DFT results

rev-vdW-DF2 run on CuGeNO [Pmc21] finished: effective mass of electrons = 0.51 mₑ